Computed values

PBEsol+U run on tetragonal Bi1 In2 Ni4 Sb1 Ti4 (space group I4̄) finished: energy relative to the composition-weighted average of Ti₂Ni₂InSb and Ti₂Ni₂InBi in their I4̄2d forms = 0.635 meV/atom